Calculated properties

formula & case & theory & remark & result \\
\hline
SiO$_2$ (amorphous) & reaction Si-O + H2O → Si-OH + H-O of one molecule with one Si-O bond, minimum encountered when sampling such bonds & rev-vdW-DF2 on r²SCAN+rVV10 geometries & barely checked against measurements; a learned potential made the glass; probably about 0.2 eV too low, to judge by coupled cluster on molecules; the attacked bond doesn't fully break & energy of the transition state with respect to the separated reactants (free molecule and glass) 0.37 eV \\
amorphous Al$_2$O$_3$ film surface with an areal OH density of 7.2/nm² & reaction O-[C5H15N2Si]* + MoO2Cl2 → O-MoOCl2(O[C5H15N2Si])* at a full inhibitor layer of tris(dimethylamino)(methyl)silane (bound by SiMe(NMe2)3 + H* → SiC5H15N2* + C2H7N; 1.8 per nm²), A = 1.11 nm² per cell & HSE06-D3(BJ)//r²SCAN+rVV10 & not checked against measurements; one patch of a glass that a learned potential made; other bonds change too; the slab has a lower form & E$_{TS}$ − E(separated reactants) 0.16 eV; energy barrier with respect to the adsorbed state 1.43 eV; reaction energy before product desorption, relative to the separated reactants -0.78 eV \\
a-Si$_3$N$_4$ surface bearing 4.3 NH$_2$ groups and 4.3 NH groups per nm² & reaction WCl5 → WCl5* (in which the surface's Si-N bond parts), A = 1.16 nm² per cell & optB88-vdW//r²SCAN+rVV10 & r2SCAN+rVV10 missed its lab check on barriers; its edge-sharing tetrahedra may be unusually reactive; one patch of a glass that a learned potential made; the slab has a lower form & E$_{TS}$ − E(separated reactants) -1.14 eV \\
clean Ru(0001) surface & reaction Ru(EtCp)2 → C14H17Ru* + H* (by C-H scission; Ru(EtCp)2 = bis(ethylcyclopentadienyl)ruthenium) at a full inhibitor layer of thiophene (bound by thiophene → C4H4S*; 2.5 per nm²), A = 1.57 nm² per cell & rev-vdW-DF2//r²SCAN+rVV10 & not checked against measurements & E$_{TS}$ − E(separated reactants) 0.22 eV; energy barrier with respect to the adsorbed state 1.10 eV; change in transition-state energy due to the inhibitor (inhibited − uninhibited, most favorable site on each) 2.06 eV; reaction energy before product desorption, relative to the separated reactants 0.13 eV \\
clean W(110) surface & reaction HfCp(NMe2)3 → Hf(C5H5)(NMe2)2* + NMe2* (HfCp(NMe2)3 = (cyclopentadienyl)tris(dimethylamido)hafnium) at a full inhibitor layer of pyrrole (bound by pyrrole → C4H4N* + ½ H2; 4.7 per nm²), A = 1.48 nm² per cell & optB88-vdW//r²SCAN+rVV10 & not checked against measurements; a structure isn't fully relaxed; from a constrained structure, not a true saddle & E$_{TS}$ − E(separated reactants) 4.03 eV; energy barrier with respect to the adsorbed state 5.29 eV; change in transition-state energy due to the inhibitor (inhibited − uninhibited, most favorable site on each) 6.26 eV \\
amorphous HfO2 with 6.7 OH per nm² & reaction O-[C4H12NSi]* + MoCl5 → O-MoCl4* + [C4H12NSi]Cl at a full inhibitor layer of bis(dimethylamino)dimethylsilane (bound by SiMe2(NMe2)2 + H* → SiC4H12N* + C2H7N; 1.7 per nm²), 1.19 nm² cell & rev-vdW-DF2//r²SCAN+rVV10 & not checked against measurements; an unconfirmed saddle; one patch of a glass that a learned potential made; other bonds change too & E$_{TS}$ − E(separated reactants) -0.01 eV; energy barrier with respect to the adsorbed state 0.58 eV \\
clean Cu(111) surface & reaction [C11H19O2]* + Hf(NMe2)4 → NMe2* + [C11H19O2]Hf(NMe2)3* (Hf(NMe2)4 = tetrakis(dimethylamido)hafnium) at a full inhibitor layer of 2,2,6,6-tetramethyl-3,5-heptanedione (enol) (bound by Hthd → C11H19O2* + ½ H2; 1.3 per nm²), A = 1.48 nm² per cell & r²SCAN+rVV10 & not checked against measurements; an unconfirmed saddle & E$_{TS}$ − E(separated reactants) -1.29 eV \\
clean TiN(100) & reaction WF6 → WF5* + F* at a full inhibitor layer of aniline (bound by aniline → C6H6N* + ½ H2; 4.5 per nm²), less one molecule per cell,, A = 1.78 nm² per cell & optB88-vdW//r²SCAN+rVV10 & not checked against measurements; the top may be a constrained point on the way into the layer & E$_{TS}$ − E(separated reactants) -0.59 eV; change in transition-state energy due to the inhibitor (inhibited − uninhibited, most favorable site on each) 2.05 eV \\
amorphous TiO$_2$ film surface with an areal OH density of 4.1/nm² & reaction O-[C4H12NSi]* + Hf(NMe2)4 → O-Hf(NMe2)3* + [C4H12NSi]NMe2* (Hf(NMe2)4 = tetrakis(dimethylamido)hafnium) at a full inhibitor layer of bis(dimethylamino)dimethylsilane (bound by SiMe2(NMe2)2 + H* → SiC4H12N* + C2H7N; 2.0 per nm²), less one molecule per cell,, A = 1.46 nm² per cell & HSE06-D3(BJ)//r²SCAN+rVV10 & not checked against measurements; from a constrained structure, not a true saddle; one patch of a glass that a learned potential made; the true top may be higher & E$_{TS}$ − E(separated reactants) -0.27 eV; energy barrier with respect to the adsorbed state 1.73 eV \\
porous OSG (SiCOH) with CH3/Si = 2/3 (Si$_{27}$C$_{18}$O$_{45}$H$_{54}$ cell) & reaction Si-CH3 + HF → Si-F + CH4 of one molecule with one Si-CH3 bond, representative scissile bond of 1.84 Å, attacked Si center bearing 3 O and 1 C, departing C bearing 3 H and 1 Si, angled 110°, 111° and 112° from that bond & r²SCAN+rVV10 & barely checked against measurements; the glass is a bond-switching model; probably about 0.2 eV too low, to judge by coupled cluster on molecules & energy of the transition state with respect to the separated reactants (free molecule and glass) 1.40 eV; E$_{TS}$ − E(lowest state of the molecule beside the bond) 1.90 eV \\
amorphous Ta2O5 with 4.7 OH per nm² & reaction O-H* + HfCl4 → O-HfCl3* + HCl at a full inhibitor layer of acetic acid (bound by AcOH + OH* → C2H3O2* + H2O; 3.9 per nm²), less one molecule per cell,, 1.27 nm² cell & r²SCAN+rVV10 & not checked against measurements; one patch of a glass that a learned potential made; the slab has a lower form & E$_{TS}$ − E(separated reactants) -1.53 eV; energy barrier with respect to the adsorbed state 0.51 eV; change in transition-state energy due to the inhibitor (inhibited − uninhibited, most favorable site on each) -0.15 eV \\